Computed values

HSE06 gives Si on C's site near the interface of SiO2 on the polar faces of 4H-SiC (model 3) (3.8 Å into the 4H-SiC from interface 1, the Si face, (0001), of 4H-SiC against SiO2, at a site bonded to 4 Si) (remark: one site in one model; one charge is only metastable; this method missed its lab check) a trap energy E_T − E_V for the +2/+1 transition, with E_V of 4H-SiC of -0.33 eV, an ε(+2/+1) relative to the conduction band minimum of 4H-SiC, measured downward of 3.47 eV, a thermodynamic charge-state transition energy (+2/+1) measured from the valence band top of amorphous SiO₂ of 2.14 eV and a (+2/+1) charge transition level below the CBM of amorphous SiO₂ of 5.34 eV.